{"formula": "Gd2Cu2In", "sg": "No. 127", "xc": "DFT (r2SCAN)", "first-neighbor distance r(Cu–Cu) [Å]": 2.52, "minimum Gd–Cu interatomic distance [Å]": 2.92, "minimum Cu–In interatomic distance [Å]": 2.99}
{"formula": "C14H8N2S2", "sg": "No. 14", "xc": "r2SCAN+rVV10", "average partial charge on carbon by Bader partitioning [e]": 0.10, "average partial charge on hydrogen by Bader partitioning [e]": 0.07, "average partial charge on nitrogen by Bader partitioning [e]": -1.26, "average partial charge on sulfur by Bader partitioning [e]": 0.31}
{"formula": "AmB4O7", "sg": "No. 31", "xc": "DFT (r2SCAN)", "computed Eg^dir [eV]": 2.24, "computed band gap including spin-orbit coupling [eV]": 1.55}
{"formula": "MgCr3(SO4)6", "sg": "P1", "xc": "r2SCAN+U", "electron effective mass m* [m_e]": 31.00}
{"formula": "BiCdSe2Cl", "sg": "No. 12", "xc": "hybrid DFT (HSE06)", "computed band gap [eV]": 1.99}
{"formula": "Na5EuTaP4", "sg": "No. 9", "xc": "DFT (r2SCAN)", "unsigned quadrupole coupling constant (QCC) of Ta [MHz]": 574, "frequency of the uppermost Ta NQR line [MHz]": 122}
{"formula": "LaScO2S", "sg": "No. 99", "xc": "DFT (r2SCAN)", "electron effective mass m* [m_e]": 1.00}
{"formula": "TlCuTcF6", "sg": "No. 149", "xc": "DFT (r2SCAN)", "principal EFG component Vzz at the Tc site [×10²¹ V/m²]": 1.26, "EFG asymmetry parameter η at the Tc site": 0.00, "unsigned quadrupole coupling constant (QCC) of Tc [MHz]": 3.93, "frequency of the uppermost Tc NQR line [MHz]": 0.655, "principal EFG component Vzz at the F site [×10²¹ V/m²]": 9.32, "EFG asymmetry parameter η at the F site": 0.54}
{"formula": "Zr4Ir3Pt", "sg": "No. 6", "xc": "DFT (r2SCAN)", "reflectance at 450 nm [%]": 51, "reflectance at 550 nm [%]": 50, "reflectance at 633 nm [%]": 48, "reflectance at 650 nm [%]": 49}
{"formula": "La3Rh2Zn9", "sg": "No. 71", "xc": "DFT (r2SCAN)", "volume-normalised absorption cross-section of a small spherical particle in water over 400–700 nm [μm²/μm³]": 20, "volume-normalised absorption cross-section of a small spherical particle in water over 700–1350 nm [μm²/μm³]": 4.3}
{"formula": "Ba3P2", "sg": "No. 164", "xc": "r2SCAN+rVV10 shifted to the HSE06 gap", "computed absorption threshold measured from the band-gap energy [eV]": 0.27, "direct optical absorption onset E_onset at 10 μm⁻¹ [eV]": 1.89, "α_dir(589 nm) [per μm]": 14, "photovoltaic efficiency limit of a 0.5 μm film from direct optical transitions [%]": 21.0}
{"formula": "BaAu2InGe", "sg": "No. 129", "xc": "DFT (r2SCAN)", "remark": "metallic, and in good metals electrons carry most of the heat", "bulk/shear modulus ratio": 2.65, "longitudinal speed of sound [km s⁻¹]": 3.24, "S-wave velocity VS [km s⁻¹]": 1.63, "Debye-averaged speed of sound [km s⁻¹]": 1.82, "T_Debye [K]": 188, "minimum lattice thermal conductivity κ_min [W/mK]": 0.43}